Computed values

LC-ωPBE-D3(BJ)/SMD//B3LYP-D4 gives the aqueous cleavage of the Sc-O bond of Sc(OH)2(H2O)-OSi(OH)3 (a cluster model of a silicate of Sc) by H3PO4 (3 further explicit waters, etchant at 1 mol/L, a path on which the metal first binds the new group) (remark: this method missed its lab check; the metal has fewer neighbors than in many solids, so may react far more easily than its film; the metal may hold too few waters; ωB97M-V's barriers on metals are below measured ones; forms with a further bridge, which can be much lower, were left out) a Gibbs energy of activation at 25 °C taken as the largest increase from the reactants or any preceding minimum of 49.9 kJ/mol and a log10 of the Eyring rate constant per bond (s⁻¹) at 25 °C and 1 M etchant of 4.0.

ωB97M-V/SMD//B3LYP-D4 gives the Si(OH)3-NHSiH3 + H3PO4 reaction in water (Si–N bond breaking, silicon nitride cluster model) (4 further explicit waters, etchant at 1 mol/L, associative path) (remark: this method missed its lab check; ωB97M-V's Si-N barriers are far below those from measured etch rates) a Gibbs energy of activation at 25 °C taken as the largest increase from the reactants or any preceding minimum of 38.5 kJ/mol, a log10 of the Eyring rate constant per bond (s⁻¹) at 25 °C and 1 M etchant of 6.0 and a log_10 of the second-order transition-state theory rate constant per bond in M⁻¹ s⁻¹ (25 °C, dilute limit) of 6.0.

LC-ωPBE-D3(BJ)/SMD//B3LYP-D4 gives Sn–O bond cleavage in Sn(OH)-OSnOH (a cluster model of SnO) by HF together with H3O⁺ in aqueous solution (3 further explicit waters, etchant at 1 mol/L, its parts already together, a path on which the metal first binds the new group) (remark: this method missed its lab check; rough, as its top isn't a saddle; the metal has fewer neighbors than in many solids, so may react far more easily than its film; the metal may hold too few waters; ωB97M-V's barriers on metals are below measured ones; forms with a further bridge, which can be much lower, were left out) a Gibbs energy of activation at 25 °C taken as the largest increase from the reactants or any preceding minimum of 38.9 kJ/mol and a log10(k_Eyring/s⁻¹) per bond at 25 °C with 1 mol/L pre-associated etchant of 6.0.

r²SCAN-D4/SMD//B3LYP-D4 gives the cleavage of the In–N bond by H3PO4 in water for the In(OH)F(H2O)-NHIn(OH)2(H2O) cluster model of InN (3 further explicit waters, etchant at 1 mol/L, an alternative to the lowest path found, a path on which the metal first binds the new group) (remark: this method missed its lab check; the metal has fewer neighbors than in many solids, so may react far more easily than its film; the metal may hold too few waters; ωB97M-V's barriers on metals are below measured ones; forms with a further bridge, which can be much lower, were left out) a Gibbs energy of activation at 25 °C taken as the largest increase from the reactants or any preceding minimum of 73.2 kJ/mol.